Compound  Theory  Remark  Result
In0.1875Al0.375Ga0.4375N/GaN on a (0001) GaN substrate  HSE06 + spin-orbit coupling  this method failed a lab check: barrier for holes  ΔEv (first layer relative to the second layer) -0.0753 eV
SrSn0.25Ti0.75O3/Sr0.5Pb0.5Sn0.25Ti0.75O3 on a (001) KTaO3 substrate  a dielectric-dependent hybrid + spin-orbit coupling  -  ΔEv (first layer relative to the second layer) -0.721 eV; calculated bandgap of the first layer 3.74 eV; calculated bandgap of the second layer 2.86 eV
Ge/GaAs0.0625P0.8125Sb0.125 on a (110) GaAs substrate  HSE06 + spin-orbit coupling  -  ΔEv (first layer relative to the second layer) 0.640 eV; calculated bandgap of the first layer 0.711 eV; calculated bandgap of the second layer 1.58 eV
LaInO3/KTa0.75Nb0.25O3 on PrScO3(001)  a dielectric-dependent hybrid + spin-orbit coupling  -  ΔEv (first layer relative to the second layer) 0.0517 eV; calculated bandgap of the first layer 4.90 eV; calculated bandgap of the second layer 3.36 eV
Al0.9375Ga0.0625N/GaN on Al0.6875Ga0.3125N(10−10)  HSE06 + spin-orbit coupling  this method failed a lab check: barrier for holes  ΔEv (first layer relative to the second layer) -0.867 eV
β-Al0.25In0.25Ga1.5O3/β-Al1.5Ga0.5O3 on β-Al0.5Ga1.5O3(001)  a dielectric-dependent hybrid + spin-orbit coupling  this method failed a lab check: barrier for holes  ΔEv (first layer relative to the second layer) 0.351 eV
AgTaO3/Ba0.5Pb0.5Ti0.25Ge0.75O3 on a (001) PbTiO3 substrate  a dielectric-dependent hybrid + spin-orbit coupling  -  ΔEv (first layer relative to the second layer) -0.217 eV; calculated bandgap of the first layer 3.33 eV; calculated bandgap of the second layer 2.74 eV
Al0.4375Ga0.5625N/In0.0625Al0.9375N on a (0001) AlN substrate  HSE06 + spin-orbit coupling  this method failed a lab check: barrier for holes  ΔEv (first layer relative to the second layer) 0.278 eV
BaSnO3/SrZr0.5Sn0.5O3 on a (001) BaSnO3 substrate  a dielectric-dependent hybrid + spin-orbit coupling  -  ΔEv (first layer relative to the second layer) 0.0698 eV; calculated bandgap of the first layer 3.03 eV; calculated bandgap of the second layer 6.46 eV
PbHfO3/Sr0.5Pb0.5HfO3 on a (001) LaInO3 substrate  a dielectric-dependent hybrid + spin-orbit coupling  -  ΔEv (first layer relative to the second layer) 0.0593 eV; calculated bandgap of the first layer 3.33 eV; calculated bandgap of the second layer 4.34 eV
ZnO/Mg0.25Cd0.25Zn0.5O on a (10−10) ZnO substrate  HSE06 + spin-orbit coupling  this method failed a lab check: barrier for holes  ΔEv (first layer relative to the second layer) 0.227 eV
SrSnO3/SrHfO3 on SrSnO3(001)  a dielectric-dependent hybrid + spin-orbit coupling  -  ΔEv (first layer relative to the second layer) -0.148 eV; calculated bandgap of the first layer 4.28 eV; calculated bandgap of the second layer 6.39 eV